First-principles data

Formula, Space group, System, Functional, Result
MgSO4, I41/amd, -, LDA, computed minimum direct band gap 6.049 eV
barium strontium aluminum oxide (BaSr2Al4O9), R-3m, -, revM06, computed minimum direct band gap 6.869 eV
LaHS2, P21/m, -3% uniaxial strain along [100], HISS, computed minimum direct band gap 3.768 eV; strain energy 4.138 meV per atom; stress along the uniaxial loading direction (positive for tension) -1.929 GPa
Ca2MgS3, Immm, -, evGW0@r²SCAN, computed minimum direct band gap 5.388 eV